First-principles data

Formula, Symmetry, System, Functional, Remark, Result
zinc-blende aluminum arsenide, -, "interstitial nickel (Ni_i), N_defect = 1E+20 cm-3, zero defect charge", r2SCAN + T-matrix and Boltzmann transport, this method missed its lab check, lattice thermal conductivity κ_L at 300 K with the defect modeled as a massless force-constant perturbation 50.7 W/(m K)
4H-SiC, P63mc, "vacancy on C's site, 4H polytype, quasi-cubic (k) C site, charge +2, no free-carrier scattering, 1e20 defects/cm³", r2SCAN + T-matrix and Boltzmann transport, this method missed its lab check on dopants that give free carriers; the defect's scattering is probably a little low; a lower structure may have been missed; this charge state may not be the stable one, in-plane (⊥ c) lattice thermal conductivity at 300 K 195 W/(m K); lattice thermal conductivity along the c axis at 300 K 173 W/(m K)
wurtzite beryllium oxide, -, "nitrogen replacing oxygen (N_O), direction-averaged, defect charge -1, carrier-phonon scattering not included", PBEsol (partly with r2SCAN force constants) + T-matrix and Boltzmann transport, the same calculation in r2SCAN missed its lab check on dopants that give free carriers; the defect's scattering is probably a little low; the change in the bonds probably reaches beyond the atoms calculated, lattice thermal conductivity at 300 K for a defect concentration of 1 × 10¹⁷ cm⁻³ 371 W/(m K); 300 K lattice thermal conductivity at a defect density of 1E18 cm-3 370 W/(m K); lattice thermal conductivity at 300 K for a defect concentration of 1 × 10¹⁹ cm⁻³ 364 W/(m K); lattice thermal conductivity (LTC) with 1 × 10^20 defects/cm^3 at T = 300 K 320 W/(m K); lattice part of the thermal conductivity at 300 K with 1 × 10²¹ defects per cm³ 191 W/(m K)
2H-aluminum nitride, -, "interstitial nickel (Ni_i), defects with charge +2 and 2 unpaired electrons, no phonon scattering by free carriers, mean over crystal directions", PBEsol (partly with r2SCAN force constants) + T-matrix and Boltzmann transport, the same calculation in r2SCAN missed its lab check on dopants that give free carriers; the defect's scattering is probably a little low; leaves out scattering by the defect's spin or reorientation, lattice thermal conductivity at 300 K for a defect concentration of 1 × 10¹⁷ cm⁻³ 312 W/(m K); 300 K lattice thermal conductivity at a defect density of 1E18 cm-3 306 W/(m K); lattice thermal conductivity at 300 K for a defect concentration of 1 × 10¹⁹ cm⁻³ 262 W/(m K); lattice thermal conductivity (LTC) with 1 × 10^20 defects/cm^3 at T = 300 K 138 W/(m K); lattice part of the thermal conductivity at 300 K with 1 × 10²¹ defects per cm³ 45.8 W/(m K)
α-Al2O3, R-3c, "V on Al's site, charge -1, 3 unpaired electrons, no free-carrier scattering, 1e20 defects/cm³, averaged over directions", r2SCAN + T-matrix and Boltzmann transport, this method missed its lab check on dopants that give free carriers; the defect's scattering is probably a little low; leaves out scattering by the defect's spin or reorientation, lattice contribution to thermal conductivity at 300 K including boundary scattering with L_b = 20 nm 11.9 W/(m K); lattice contribution to thermal conductivity at 300 K including boundary scattering with L_b = 100 nm 19.6 W/(m K); lattice contribution to thermal conductivity at 300 K including boundary scattering with L_b = 1000 nm 29.0 W/(m K)
diamond-cubic Ge, Fd-3m, "N on Ge's site, charge -1, no free-carrier scattering, 1e20 defects/cm³", r2SCAN + T-matrix and Boltzmann transport, this method missed its lab check on dopants that give free carriers; sensitive to a small gap between the defect's levels, κ_lat at 300 K with the defects modeled as pure mass disorder 52.2 W/(m K); lattice thermal conductivity κ_L at 300 K including only the force-constant perturbation of the defect 41.3 W/(m K)
zinc-blende aluminum antimonide, -, "oxygen replacing antimony (O_Sb), charge state -1, off-center O, free-carrier scattering neglected", PBEsol (partly with r2SCAN force constants) + T-matrix and Boltzmann transport, the same calculation in r2SCAN missed its lab check on dopants that give free carriers; the defect's scattering is probably a little low, lattice thermal conductivity at 300 K for a defect concentration of 1 × 10¹⁷ cm⁻³ 40.5 W/(m K); 300 K lattice thermal conductivity at a defect density of 1E18 cm-3 38.6 W/(m K); lattice thermal conductivity at 300 K for a defect concentration of 1 × 10¹⁹ cm⁻³ 28.0 W/(m K); lattice thermal conductivity (LTC) with 1 × 10^20 defects/cm^3 at T = 300 K 11.6 W/(m K)
periclase (magnesium oxide), -, "zirconium replacing magnesium (Zr_Mg), charge state +2, free-carrier scattering neglected", PBEsol (partly with r2SCAN force constants) + T-matrix and Boltzmann transport, the same calculation in r2SCAN missed its lab check on dopants that give free carriers; the defect's scattering is probably a little low, lattice thermal conductivity at 300 K for a defect concentration of 1 × 10¹⁷ cm⁻³ 54.2 W/(m K); 300 K lattice thermal conductivity at a defect density of 1E18 cm-3 53.9 W/(m K); lattice thermal conductivity at 300 K for a defect concentration of 1 × 10¹⁹ cm⁻³ 51.6 W/(m K); lattice thermal conductivity (LTC) with 1 × 10^20 defects/cm^3 at T = 300 K 39.1 W/(m K); lattice part of the thermal conductivity at 300 K with 1 × 10²¹ defects per cm³ 18.5 W/(m K)
cubic indium oxide, -, "carbon replacing oxygen (C_O), q = -1, S = 1/2, n_def = 1 × 10²⁰ cm⁻³, no scattering by free electrons or holes", PBEsol (partly with r2SCAN force constants) + T-matrix and Boltzmann transport, the same calculation in r2SCAN missed its lab check on dopants that give free carriers; the defect's scattering is probably a little low; leaves out scattering by the defect's spin or reorientation; the change in the bonds probably reaches beyond the atoms calculated, lattice contribution to thermal conductivity at 300 K including boundary scattering with L_b = 20 nm 3.38 W/(m K); lattice contribution to thermal conductivity at 300 K including boundary scattering with L_b = 100 nm 5.49 W/(m K); lattice contribution to thermal conductivity at 300 K including boundary scattering with L_b = 1000 nm 9.07 W/(m K)
α-gallium oxide, R-3c, "Ga vacancy, defects of charge -3 at 1 × 10²⁰ cm⁻³, no scattering by free electrons or holes", r2SCAN + T-matrix and Boltzmann transport, this method missed its lab check on dopants that give free carriers; the defect's scattering is probably a little low; the change in the bonds probably reaches beyond the atoms calculated; a lower structure may have been missed; this charge state may not be the stable one, in-plane (⊥ c) lattice thermal conductivity at 300 K 12.9 W/(m K); lattice thermal conductivity along the c axis at 300 K 13.6 W/(m K)
zinc-blende indium arsenide, F-43m, "lithium replacing indium (Li_In), charge state -2, free-carrier scattering neglected", PBEsol (partly with r2SCAN force constants) + T-matrix and Boltzmann transport, the same calculation in r2SCAN missed its lab check on dopants that give free carriers; the defect's scattering is probably a little low; the change in the bonds probably reaches beyond the atoms calculated; the host's gap nearly or wholly closes in this functional, lattice thermal conductivity at 300 K for a defect concentration of 1 × 10¹⁷ cm⁻³ 20.8 W/(m K); 300 K lattice thermal conductivity at a defect density of 1E18 cm-3 20.4 W/(m K); lattice thermal conductivity at 300 K for a defect concentration of 1 × 10¹⁹ cm⁻³ 17.8 W/(m K); lattice thermal conductivity (LTC) with 1 × 10^20 defects/cm^3 at T = 300 K 10.3 W/(m K); lattice part of the thermal conductivity at 300 K with 1 × 10²¹ defects per cm³ 4.23 W/(m K)
baddeleyite-type hafnium oxide, -, "hydrogen replacing oxygen (H_O), threefold-coordinated O site, -1 charge state, off-center H, free-carrier scattering neglected, defect concentration 1×10²⁰ cm⁻³, directionally averaged", r2SCAN + T-matrix and Boltzmann transport, this method missed its lab check on dopants that give free carriers; the defect's scattering is probably a little low; the change in the bonds probably reaches beyond the atoms calculated; the host's anharmonic force constants fit less well than usual, lattice contribution to thermal conductivity at 300 K including boundary scattering with L_b = 20 nm 4.58 W/(m K); lattice contribution to thermal conductivity at 300 K including boundary scattering with L_b = 100 nm 6.56 W/(m K); lattice contribution to thermal conductivity at 300 K including boundary scattering with L_b = 1000 nm 8.84 W/(m K)
diamond cubic Si, Fd-3m, "Rh on Si's site, charge +1, no free-carrier scattering, 1e20 defects/cm³", r2SCAN + T-matrix and Boltzmann transport, this method missed its lab check on dopants that give free carriers, κ_lat at 300 K with the defects modeled as pure mass disorder 83.3 W/(m K); lattice thermal conductivity κ_L at 300 K including only the force-constant perturbation of the defect 122 W/(m K)
rhombohedral indium gallium zinc oxide, R3m, "phosphorus replacing gallium (P_Ga), ordered structure, +2 charge state, defect concentration 1×10²⁰ cm⁻³, electron-phonon scattering neglected", HSE06 (partly with r2SCAN force constants) + T-matrix and Boltzmann transport, "the same calculation in r2SCAN missed its lab check on dopants that give free carriers; the defect's scattering is probably a little low; the real, disordered material conducts heat much less well", in-plane (⊥ c) lattice thermal conductivity at 300 K 23.1 W/(m K); lattice thermal conductivity along the c axis at 300 K 17.7 W/(m K)
zinc-blende Ge0.5Si0.5, -, "calcium replacing silicon (Ca_Si), ordered configuration, 1×10²⁰ cm⁻³ neutral defects, Ca displaced from the lattice site on relaxation", HSE06 (partly with r2SCAN force constants) + T-matrix and Boltzmann transport, "the same calculation in r2SCAN missed its lab check; rough, as its electronic state depends on the k-points; the real, disordered material conducts heat much less well; rough, as it relaxed to another structure than r2SCAN's; that move may be an artifact of one k-point; rough, as its distortion may be an artifact of one k-point", lattice contribution to thermal conductivity at 300 K including boundary scattering with L_b = 20 nm 6.16 W/(m K); lattice contribution to thermal conductivity at 300 K including boundary scattering with L_b = 100 nm 10.2 W/(m K); lattice contribution to thermal conductivity at 300 K including boundary scattering with L_b = 1000 nm 14.4 W/(m K)
wurtzite indium nitride, -, mean over all directions, PBEsol (partly with r2SCAN force constants) + Boltzmann transport (3- and 4-phonon and isotope scattering), the host's gap nearly or wholly closes in this functional; only informally compared with measurements, lattice contribution to thermal conductivity at 300 K including boundary scattering with L_b = 20 nm 12.3 W/(m K); lattice contribution to thermal conductivity at 300 K including boundary scattering with L_b = 100 nm 33.9 W/(m K); lattice contribution to thermal conductivity at 300 K including boundary scattering with L_b = 1000 nm 76.7 W/(m K)
zinc-blende gallium antimonide, -, "germanium replacing antimony (Ge_Sb), defects of charge -1 at 1 × 10²⁰ cm⁻³, no scattering by free electrons or holes", HSE06 (partly with r2SCAN force constants) + T-matrix and Boltzmann transport, the same calculation in r2SCAN missed its lab check on dopants that give free carriers; the defect's scattering is probably a little low, lattice contribution to thermal conductivity at 300 K including boundary scattering with L_b = 20 nm 4.45 W/(m K); lattice contribution to thermal conductivity at 300 K including boundary scattering with L_b = 100 nm 10.3 W/(m K); lattice contribution to thermal conductivity at 300 K including boundary scattering with L_b = 1000 nm 22.0 W/(m K)
monoclinic zirconia, P21/c, "carbon replacing zirconium (C_Zr), 1×10²⁰ cm⁻³ neutral defects, carbon relaxed off-site into a vacancy–interstitial-like configuration, averaged over crystal directions", PBEsol (partly with r2SCAN force constants) + T-matrix and Boltzmann transport, the same calculation in r2SCAN missed its lab check; the host's anharmonic force constants fit less well than usual, lattice contribution to thermal conductivity at 300 K including boundary scattering with L_b = 20 nm 4.18 W/(m K); lattice contribution to thermal conductivity at 300 K including boundary scattering with L_b = 100 nm 5.76 W/(m K); lattice contribution to thermal conductivity at 300 K including boundary scattering with L_b = 1000 nm 7.43 W/(m K)
c-boron phosphide, -, "interstitial oxygen (O_i), zero net charge", r2SCAN + T-matrix and Boltzmann transport, "this method missed its lab check; rough, as an atom is too loosely held to be harmonic", lattice thermal conductivity at 300 K for a defect concentration of 1 × 10¹⁷ cm⁻³ 472 W/(m K); 300 K lattice thermal conductivity at a defect density of 1E18 cm-3 462 W/(m K); lattice thermal conductivity at 300 K for a defect concentration of 1 × 10¹⁹ cm⁻³ 402 W/(m K); lattice thermal conductivity (LTC) with 1 × 10^20 defects/cm^3 at T = 300 K 239 W/(m K); lattice part of the thermal conductivity at 300 K with 1 × 10²¹ defects per cm³ 85.4 W/(m K)
cubic diamond (carbon), -, "substitutional sulfur (S_C), defects of charge +2 at 1 × 10²⁰ cm⁻³, no scattering by free electrons or holes", r2SCAN + T-matrix and Boltzmann transport, this method missed its lab check on dopants that give free carriers, lattice contribution to thermal conductivity at 300 K including boundary scattering with L_b = 20 nm 65.9 W/(m K); lattice contribution to thermal conductivity at 300 K including boundary scattering with L_b = 100 nm 194 W/(m K); lattice contribution to thermal conductivity at 300 K including boundary scattering with L_b = 1000 nm 470 W/(m K)
rutile GeO2, P42/mnm, "Hf on Ge's site, neutral, 1e20 defects/cm³, averaged over directions", PBEsol (partly with r2SCAN force constants) + T-matrix and Boltzmann transport, the same calculation in r2SCAN missed its lab check, κ_lat at 300 K with the defects modeled as pure mass disorder 35.4 W/(m K); lattice thermal conductivity κ_L at 300 K including only the force-constant perturbation of the defect 39.0 W/(m K)
BN, F-43m, "As on N's site, charge +2, no free-carrier scattering, 1e20 defects/cm³", r2SCAN + T-matrix and Boltzmann transport, "this method missed its lab check on dopants that give free carriers; the defect's scattering is probably a little low; rough, as its electronic state depends on the k-points; the force constants are rough", lattice thermal conductivity κ_L at 300 K including only the force-constant perturbation of the defect 267 W/(m K)
zinc-blende indium phosphide, -, "interstitial nickel (Ni_i), zero net charge", PBEsol (partly with r2SCAN force constants) + T-matrix and Boltzmann transport, the same calculation in r2SCAN missed its lab check, lattice thermal conductivity at 300 K for a defect concentration of 1 × 10¹⁷ cm⁻³ 50.9 W/(m K); 300 K lattice thermal conductivity at a defect density of 1E18 cm-3 48.7 W/(m K); lattice thermal conductivity at 300 K for a defect concentration of 1 × 10¹⁹ cm⁻³ 37.0 W/(m K); lattice thermal conductivity (LTC) with 1 × 10^20 defects/cm^3 at T = 300 K 19.4 W/(m K); lattice part of the thermal conductivity at 300 K with 1 × 10²¹ defects per cm³ 9.43 W/(m K)
zinc-blende gallium arsenide, F-43m, "tellurium replacing arsenic (Te_As), defects of charge +1 at 1 × 10²⁰ cm⁻³, no scattering by free electrons or holes", PBEsol (partly with r2SCAN force constants) + T-matrix and Boltzmann transport, the same calculation in r2SCAN missed its lab check on dopants that give free carriers, κ_lat at 300 K with the defects modeled as pure mass disorder 30.8 W/(m K)
rutile SnO2, P42/mnm, "N on O's site, charge -1, no free-carrier scattering, 1e20 defects/cm³, averaged over directions", r2SCAN + T-matrix and Boltzmann transport, this method missed its lab check on dopants that give free carriers; the defect's scattering is probably a little low, lattice contribution to thermal conductivity at 300 K including boundary scattering with L_b = 20 nm 11.6 W/(m K); lattice contribution to thermal conductivity at 300 K including boundary scattering with L_b = 100 nm 22.4 W/(m K); lattice contribution to thermal conductivity at 300 K including boundary scattering with L_b = 1000 nm 35.6 W/(m K)
B4 zinc oxide, -, "interstitial copper (Cu_i), defects of charge +1 at 1×10²⁰ cm⁻³, no scattering by free electrons or holes, mean over crystal directions", HSE06 (partly with r2SCAN force constants) + T-matrix and Boltzmann transport, the same calculation in r2SCAN missed its lab check on dopants that give free carriers; the defect's scattering is probably a little low, lattice contribution to thermal conductivity at 300 K including boundary scattering with L_b = 20 nm 8.66 W/(m K); lattice contribution to thermal conductivity at 300 K including boundary scattering with L_b = 100 nm 14.8 W/(m K); lattice contribution to thermal conductivity at 300 K including boundary scattering with L_b = 1000 nm 22.9 W/(m K)